DFT results

When Al substituting for Hf neighboring Y substituting for Hf in ferroelectric orthorhombic HfO2 (charge -1, spin 1/2, about C1 symmetry, nucleus: Hf with 7 O at 2.06 to 2.30 Å, 3.58 Å from the atom with the most spin) is calculated with PBEsol on HSE06 geometries (remark: this charge is never the stable one; the electron may be partly the host's own; the isotropic part lacks core polarization), the ¹⁷⁷Hf isotropic hyperfine parameter a_iso is -5.30 MHz and the axial part (A∥ − A_iso)/2 of the ¹⁷⁷Hf hyperfine tensor is 0.35 MHz.